DFT results

formula & case & theory & remark & I$_{IR}$ per cell (E ⊥ surface) [km/mol] \\
\hline
OH-terminated α-cristobalite SiO$_2$(101) with 4.9 single Si-OH groups per nm² & band of the twist of CH2 bonded to C and N (mixed with the rock of CH3 bonded to C; wag of CH2 bonded to C and N; 6 modes per cell) at the reacting site after the step O-H* + Hf(NEt2)4 → O-Hf(NEt2)3* + HNEt2, in-plane cell area of 1.6 nm² & r²SCAN+rVV10 & not checked against measurements; the product may have lower forms & 6.2 \\